Simulation summary

We ran G0W0@r2SCAN on orthorhombic AgSr$_3$ [No. 62] and found that its excited-electron lifetime at 2 eV from one-shot GW is 2.81 fs, its electron inelastic mean free path λ at 2 eV in the G0W0 approximation is 0.5 nm, its electron inelastic mean free path λ at 5 eV in the G0W0 approximation is 0.1 nm, its G0W0 quasiparticle lifetime of holes 2 eV below the Fermi level is 1.7 fs and its hole λ$_{inel}$ (2 eV, G₀W₀) is 0.6 nm.
When hexagonal V$_5$Si$_3$N [No. 193] is calculated with G0W0@r2SCAN, the excited-electron lifetime at 2 eV from one-shot GW is 3.5 fs, the electron inelastic mean free path λ at 2 eV in the G0W0 approximation is 0.5 nm, the electron inelastic mean free path λ at 5 eV in the G0W0 approximation is 0.3 nm, the G0W0 quasiparticle lifetime of holes 2 eV below the Fermi level is 5.3 fs and the hole λ$_{inel}$ (2 eV, G₀W₀) is 1.0 nm.